DFT results

| crystal | method | interface energy [J/m²] |
|---|---|---|
| 6H-SiC(0001)–TiPt3 interface | r2SCAN | 0.94 |